Simulation summary

Calculations on a metal with a share of the trapped electrons at an O vacancy (charge 0) in amorphous 1:3:2 indium-gallium-zinc oxide with r2SCAN (remark: such values missed their lab check; a learned potential made the glass; some sites include a lasting rearrangement of the glass) yield a size of the quadrupole coupling C_Q of ⁷¹Ga (highest of 35 sites where that is Ga) of 30.0 MHz, a scatter (1σ) of the size of the quadrupole coupling C_Q of ⁷¹Ga (over 35 sites where that is Ga) of 6.2 MHz, a size of the quadrupole coupling C_Q of ⁷¹Ga (mean over the 32 sites where it's bonded to 3 O) of 19.0 MHz and a size of the quadrupole coupling C_Q of ⁷¹Ga (mean over the 3 sites where it's bonded to 4 O) of 14.2 MHz.